Calculated properties

PBEsol ΔSCF on r²SCAN geometries predicts that the P-P pair (PIn–PIn) in InP (charge +2, atom: P with 4 P at 2.22 to 2.67 Å, part of the defect) (remark: such values missed their lab check, which had only other elements; one k-point can split like atoms by about 0.3 eV) has a ΔBE(P 2p) vs. defect-free bulk of 2.14 eV.

r²SCAN ΔSCF predicts that S on P's site in zinc-blende GaP (F-43m) (charge +1, atom: P with 4 Ga at 2.34 to 2.38 Å, 3.9 Å from the defect) (remark: such values missed their lab check, which had only other elements; one k-point can split like atoms by about 0.3 eV) has a ΔBE(P 2p) vs. defect-free bulk of 0.34 eV, an initial-state P 2p binding-energy shift with respect to the pristine crystal of 0.34 eV and a final-state contribution to the P 2p core-level shift relative to the perfect crystal of 0.00 eV.